PbCd2Cl6 (P-31m, trigonal)
functional: r2SCAN+rVV10
band centre from the valence band top (filled shells, Cl 3p): -1.80 eV

Ce2H2ICl3 (P3m1, trigonal)
functional: r2SCAN+rVV10
band centre from the valence band top (filled shells, I 5p): -2.92 eV
electrons per atom (filled shells, Cl 3p): 5.3
band centre from the valence band top (filled shells, Cl 3p): -4.58 eV

TlMnICl2 (P2_1/m, monoclinic)
functional: r2SCAN+U+rVV10
band centre from the valence band top (filled shells, I 5p): -1.20 eV
electrons per atom (filled shells, Cl 3p): 5.6
band centre from the valence band top (filled shells, Cl 3p): -2.60 eV

Cs3ThBr7 (Cm)
functional: r2SCAN+rVV10
band centre from the valence band top (filled shells, Br 4p): -1.49 eV

AuInSnS3 (Cmcm, orthorhombic)
functional: r2SCAN
band centre from the valence band top (filled shells, Sn 5s): -5.99 eV
electrons per atom (filled shells, Sn 5p): 1.8
electrons per atom (filled shells, S 3p): 4.6
band centre from the valence band top (filled shells, S 3p): -3.35 eV

In4GeSb2Te (I-42m, tetragonal)
functional: r2SCAN+rVV10
band centre from the valence band top (filled shells, Te 5s): -11.52 eV
electrons per atom (filled shells, Te 5p): 4.3
band centre from the valence band top (filled shells, Te 5p): -2.99 eV

BaYAuSe3 (Cmcm, orthorhombic)
functional: r2SCAN+rVV10
band centre from the valence band top (filled shells, Se 4p): -2.66 eV

Cs3CeBi2S6 (C2/m)
functional: r2SCAN+rVV10
band centre from the valence band top (filled shells, Bi 6s): -11.09 eV
electrons per atom (filled shells, Bi 6p): 2.1
electrons per atom (filled shells, S 3p): 4.9
band centre from the valence band top (filled shells, S 3p): -3.12 eV

Cm2SCl4 (C2/c)
functional: r2SCAN
band centre from the valence band top (filled shells, Cl 3p): -2.42 eV

KAlTe2 (I4/mcm, tetragonal)
functional: r2SCAN+rVV10
band centre from the valence band top (filled shells, Te 5p): -1.67 eV

RbLaZnTe3 (Cmcm, orthorhombic)
functional: r2SCAN+rVV10
band centre from the valence band top (filled shells, Zn 3d): -6.68 eV
electrons per atom (filled shells, Te 5s): 1.8
band centre from the valence band top (filled shells, Te 5s): -10.11 eV
electrons per atom (filled shells, Te 5p): 4.8
band centre from the valence band top (filled shells, Te 5p): -1.53 eV

Rh2Sn3S3 (R-3, rhombohedral)
functional: r2SCAN
band centre from the valence band top (filled shells, S 3p): -4.22 eV

Li3YSc2Te6 (C2/m, monoclinic)
functional: r2SCAN+rVV10
band centre from the valence band top (filled shells, Te 5p): -2.26 eV

Ba2CeS4 (Pbam)
functional: r2SCAN+rVV10
band centre from the valence band top (filled shells, S 3p): -1.10 eV

KTl2Br4 (P2/m, monoclinic)
functional: r2SCAN+rVV10
band centre from the valence band top (filled shells, Br 4p): -2.12 eV

CoGa2S4 (I-42m, tetragonal)
functional: r2SCAN
band centre from the valence band top (filled shells, S 3p): -2.93 eV